DFT results

When L12 YPd3 is calculated with r²SCAN, the theoretical density is 9.87 g/cm³, the energy above the convex hull of competing phases is -109 meV per atom, the cohesive energy of the solid is 4.99 eV/atom and the density of states at the Fermi level is 0.31 per eV per atom.

We ran r²SCAN on the (117) surface plane of Ta-Pd compound Ta2Pd [Fmmm] and found that its work function Φ is 4.18 eV.

When LaMn2Si2 (lanthanum manganese silicide) [I4/mmm] is calculated with r2SCAN+DMFT at 600 K with a fixed double counting, the DMFT power factor in the paramagnetic state at 600 K is 0.0 μW/(cm K²).

When ordered Mg0.2Zn0.8Te [P3m1] is calculated with r2SCAN+rVV10, the theoretical density is 5.27 g/cm³, the energy above the convex hull of competing phases is 17 meV per atom and the cohesive energy of the solid is 2.72 eV/atom.